MS2 gives the (110) surface of zinc-blende GaN [F-43m] (7.9 Å film) an electron affinity of 4.16 eV. Experiment gives GaN (P63mc) an electron affinity of 4.11 eV (n-type). PBE predicts that a (101)-oriented surface of Pb2Pd [No. 140] (film thickness 11.3 Å) (remark: doubtful) has a density of states within about 0.2 eV of the Fermi level of 0.420 states/eV per atom. HSE06 gives CaO6Ru2Sr [No. 121] a largest spin moment on one atom of 1.135 μB. PBEsol gives F8Mg3Zn [No. 71] a shear modulus (Hill average) of 46.61 GPa, a Young's modulus (Hill average) of 121.6 GPa, a highest zone-centre vibration of the computed cell of 513.2 cm⁻¹, an energy of mixing from MgF2 and ZnF2 in the P42/mnm structure of 1.327 meV/atom, a Poisson's ratio (Hill average) of 0.305 and a longitudinal speed of sound in a polycrystal of 6.770 km/s. PBE predicts that a neutral Zr antisite on the Sc site (site 3 of 5) in ScZr [No. 156] (supercell of 40 atoms, under scandium-rich conditions) has a defect formation energy of -0.08 eV. PBEsol gives the (100) surface of SrAuSi3 [I4mm] (6.6 Å film) a work function of 4.01 eV. LDA gives Cl3CsK2 [No. 12] an energy of formation of -2.09 eV/atom. r²SCAN gives the (100) surface of Li3PS2Se2 [P-421m] (9.2 Å film) an electron affinity of 3.86 eV. PBE predicts that a (100)-oriented surface of t-HfO2 (film thickness 5.4 Å) has a calculated band gap of 2.54 eV. As measured, HfO2 (phase not stated) has a band gap of 5.6 eV (approximate, gate dielectric). PBEsol predicts that the (100) surface of Sn7S2Se5 [C2/m] (8.4 Å film) has a work function of 4.62 eV. PET-OMat-S (machine-learned potential) gives Cl2FeP2Ti2 [No. 8] an energy of formation of -0.90 eV/atom. MACE-MPA-0 (machine-learned potential) gives a neutral H interstitial defect in GeSi11 [No. 5] (supercell of 36 atoms, under silicon-rich conditions) a defect formation energy of 1.09 eV.